A sheet of ZrSeS (in the unit cell of SnSeS) was studied in DFT-PBE, where its ionization potential equals 6.04 eV.